gas-phase dissociative ionization e⁻ + Hf(NMe2)3(OH) → Hf(NMe2)3⁺ + OH + 2 e⁻ / ωB97M-V//ωB97X-D3(BJ) (remark: not checked against measurements) / thermochemical threshold energy at 0 K: 11.07 eV